DFT results

| crystal | system | functional | remark | common logarithm of the rate constant in s⁻¹ for the adsorbed reactant to cross the barrier at 400 °C |
|---|---|---|---|---|
| alpha-cristobalite SiO2 (101) surface, single silanol coverage 4.9 /nm² | reaction O-MoCl3(OH)* + H2O → O-MoCl2(OH)2* + HCl (co-reactant's ligand exchange; following O-H* + MoCl5 → O-MoCl4* + HCl and then O-MoCl4* + H2O → O-MoCl3(OH)* + HCl; the grafted Mo is bonded to one O of the surface), 1.63 nm² supercell | transition-state theory on HSE06-D3(BJ)//r²SCAN+rVV10 with a CCSD(T) cluster correction | r2SCAN+rVV10 missed its lab check on barriers; the products lie above the transition state | 4.9 |